First-principles data

At the r2SCAN level, Na2CdSnCl6 in R3 shows a bulk modulus B of 30 GPa.
According to N12, ZnSc2GeN4 in No. 121 (cell parameters taken from ZnGa2GeN4) has a bulk modulus B of 256 GPa.